First-principles data

vdW-DF-cx run on orthorhombic Pb₂CuO₃ [Immm, orthorhombic] finished: density of electronic states g(E) within roughly 0.4 eV on either side of the Fermi level = 0.178 states/eV per atom
SG4 run on monoclinic Nb₃WS₈ [Cm, monoclinic], Ta substitutional on Nb (TaNb) (site 3 of 3), 1 out of 12 finished: density of electronic states g(E) within roughly 0.4 eV on either side of the Fermi level = 0.544 states/eV per atom
r²SCAN+rVV10 run on trigonal Au₂Cu₂Sn₃Bi [P3m1, trigonal], neutral interstitial C (Cᵢ), simulation box of 32 atoms finished: density of electronic states g(E) within roughly 0.4 eV on either side of the Fermi level = 0.374 states/eV per atom
HSE06 hybrid DFT run on orthorhombic Ni₆AgIn₄Bi [Imm2, orthorhombic] finished: density of electronic states g(E) within roughly 0.4 eV on either side of the Fermi level = 0.350 states/eV per atom
HSE06+D3(BJ) run on trigonal Zr₃SSe₄Te [P3m1, trigonal], P substitutional on S (PS), 1 out of 4 (remark: doubtful: the average over energy may be far from the value at the Fermi level itself, and can even change the other way) finished: density of electronic states g(E) within roughly 0.4 eV on either side of the Fermi level = 0.085 states/eV per atom
HSE06 hybrid DFT run on orthorhombic MoMn₂B₄ [Immm, orthorhombic] finished: density of electronic states g(E) within roughly 0.4 eV on either side of the Fermi level = 0.246 states/eV per atom, spin polarization ratio near the Fermi energy = 13.34 %, max. atomic spin moment ms = 2.991 μB
r²SCAN+rVV10 run on tetragonal Rh₂PdSb [I4/mmm, tetragonal] finished: density of electronic states g(E) within roughly 0.4 eV on either side of the Fermi level = 0.895 states/eV per atom
HSE06 hybrid DFT run on tetragonal Mg₇Sn [I4/mmm, tetragonal], Al substitutional on Sn (AlSn), 1 out of 9 finished: density of electronic states g(E) within roughly 0.4 eV on either side of the Fermi level = 0.344 states/eV per atom
HSE06 hybrid DFT run on Ti2ZnGa3 [P2/m] finished: density of electronic states g(E) within roughly 0.4 eV on either side of the Fermi level = 0.307 states/eV per atom
HISS run on Hf2CrSi2 [P4/mbm], neutral Hf vacancy, 30-atom cell finished: density of electronic states g(E) within roughly 0.4 eV on either side of the Fermi level = 0.316 states/eV per atom, spin polarization ratio near the Fermi energy = -23.80 %, net spin magnetisation per cell = 19.83 μB, max. atomic spin moment ms = 3.514 μB
r2SCAN meta-GGA run on BaIr2 [P4332], Si substituting for Ir, 1 in 16 finished: density of electronic states g(E) within roughly 0.4 eV on either side of the Fermi level = 0.534 states/eV per atom
r2SCAN meta-GGA run on MgRh4ZnGa2 [P4/mmm], Co substituting for Zn, 1 in 4 finished: density of electronic states g(E) within roughly 0.4 eV on either side of the Fermi level = 0.329 states/eV per atom, spin polarization ratio near the Fermi energy = -9.56 %, net spin magnetisation per cell = 2.912 μB, max. atomic spin moment ms = 2.284 μB
DFT (PBEsol) run on tetragonal Zr₆TiV₃Ag₂ [I4mm, tetragonal] (remark: doubtful) finished: density of electronic states g(E) within roughly 0.4 eV on either side of the Fermi level = 1.250 states/eV per atom, spin polarization ratio near the Fermi energy = -2.29 %, max. atomic spin moment ms = 1.359 μB
DFT (PBEsol) run on trigonal Nb₂C [P3̄m1, trigonal], Ga substitutional on Nb (GaNb), 1 out of 18 finished: density of electronic states g(E) within roughly 0.4 eV on either side of the Fermi level = 0.478 states/eV per atom
r²SCAN+D3(BJ) run on 4H-NbSe2 [P-6m2], Rh substituting for Nb (site 2 of 3), 1 in 12 finished: density of electronic states g(E) within roughly 0.4 eV on either side of the Fermi level = 0.656 states/eV per atom
HSE12s run on monoclinic Ga₆N₃P₂As [Pm, monoclinic], neutral N vacancy defect (VN) (site 2 of 3), simulation box of 24 atoms finished: density of electronic states g(E) within roughly 0.4 eV on either side of the Fermi level = 0.085 states/eV per atom
SG4 run on cubic Sr₂Ca₆RhAg [Fm3̄m, cubic], La substitutional on Sr (LaSr), 1 out of 8 finished: density of electronic states g(E) within roughly 0.4 eV on either side of the Fermi level = 0.851 states/eV per atom
r2SCAN meta-GGA run on Fr2WF6 [Fm-3m], neutral Fr interstitial, 36-atom cell (remark: doubtful: the average over energy may be far from the value at the Fermi level itself, and can even change the other way) finished: density of electronic states g(E) within roughly 0.4 eV on either side of the Fermi level = 0.907 states/eV per atom
DFT (PBEsol) run on tetragonal Ti₃Ir₄In [P4/mmm, tetragonal], neutral Ti vacancy defect (VTi) (site 2 of 3), simulation box of 32 atoms finished: density of electronic states g(E) within roughly 0.4 eV on either side of the Fermi level = 0.543 states/eV per atom
r2SCAN meta-GGA run on tetragonal BaGa₃Al₄ [P4/mmm, tetragonal] finished: density of electronic states g(E) within roughly 0.4 eV on either side of the Fermi level = 0.209 states/eV per atom
r2SCAN meta-GGA run on cubic Ti₂CrCo [Fm3̄m, cubic] (remark: doubtful) finished: density of electronic states g(E) within roughly 0.4 eV on either side of the Fermi level = 0.977 states/eV per atom, spin polarization ratio near the Fermi energy = -34.76 %, max. atomic spin moment ms = 2.258 μB
r2SCAN meta-GGA run on hexagonal MgScAu₂Si₂ [P6̄m2, hexagonal], neutral Si vacancy defect (VSi), simulation box of 24 atoms finished: density of electronic states g(E) within roughly 0.4 eV on either side of the Fermi level = 0.343 states/eV per atom
HISS run on monoclinic Au₂AgTe₄ [C2/c, monoclinic] finished: density of electronic states g(E) within roughly 0.4 eV on either side of the Fermi level = 0.338 states/eV per atom
r²SCAN+rVV10 run on tetragonal Y₃Si₂ [P4/mbm, tetragonal], neutral Si vacancy defect (VSi), simulation box of 30 atoms finished: density of electronic states g(E) within roughly 0.4 eV on either side of the Fermi level = 0.794 states/eV per atom
DFT-LDA run on rhombohedral Ba₆Ga₅N [R3̄c, rhombohedral], neutral Ga vacancy defect (VGa) (3-fold site), simulation box of 24 atoms finished: density of electronic states g(E) within roughly 0.4 eV on either side of the Fermi level = 0.534 states/eV per atom
HSE06 hybrid DFT run on Ni7Ag2 [P-31m], neutral Ni vacancy (next to 6 Ag and 6 Ni), 27-atom cell finished: density of electronic states g(E) within roughly 0.4 eV on either side of the Fermi level = 0.311 states/eV per atom, spin polarization ratio near the Fermi energy = -45.27 %, max. atomic spin moment ms = 1.111 μB
r2SCAN meta-GGA run on W [Pm-3n] finished: density of electronic states g(E) within roughly 0.4 eV on either side of the Fermi level = 0.383 states/eV per atom
DFT (PBEsol) run on monoclinic Fe₃PtNi₈ [P2/m, monoclinic], neutral Ni vacancy defect (VNi) (site 1 of 5), simulation box of 24 atoms finished: density of electronic states g(E) within roughly 0.4 eV on either side of the Fermi level = 0.860 states/eV per atom, spin polarization ratio near the Fermi energy = -53.14 %, net spin magnetisation per cell = 27.8 μB, max. atomic spin moment ms = 2.989 μB
HSE06 hybrid DFT run on rhombohedral InAlTe₃ [R3m, rhombohedral] finished: density of electronic states g(E) within roughly 0.4 eV on either side of the Fermi level = 0.208 states/eV per atom
HSE06 hybrid DFT run on orthorhombic Ti₂NbCo₃ [Imma, orthorhombic] finished: density of electronic states g(E) within roughly 0.4 eV on either side of the Fermi level = 0.352 states/eV per atom
DFT-LDA run on monoclinic WV₃Se₈ [Cm, monoclinic] finished: density of electronic states g(E) within roughly 0.4 eV on either side of the Fermi level = 0.645 states/eV per atom, max. atomic spin moment ms = 0.001 μB, spin polarization ratio near the Fermi energy = -1.31 %
DFT (PBEsol) run on orthorhombic Ti₅Mo₃ [Pmm2, orthorhombic] finished: density of electronic states g(E) within roughly 0.4 eV on either side of the Fermi level = 1.429 states/eV per atom